Calculated properties

compound, system, functional, remark, lattice constant a [Å], b-axis length [Å], unit-cell parameter c [Å]
polar orthorhombic (Pca21) ZrO2 with La on 6.25% of the cation sites and compensating vacancies on 1.56% of the O sites, "(111) film, +1% biaxial strain, one Zr30La2O63 SQS", DFT-PBEsol, not checked against measurements, 5.303, 5.097, 5.135